amorphous InGaZnO4 (cooled at 270 K/ps), O atom (bonded to 2 Ga and 1 Zn; 3.89 Å from the defect) at an O vacancy holding two H (charge 0; as two H on metals; the missing O was bonded to 2 In, 1 Ga and 1 Zn; nearest metals Ga at 1.8 Å, In at 2.2 Å, In at 2.3 Å, Zn at 2.3 Å and In at 3.6 Å) by r²SCAN (remark: such values missed their lab check; a learned potential made the glass) → quadrupole coupling C_Q of ¹⁷O 5.69 MHz, field-gradient asymmetry η 0.40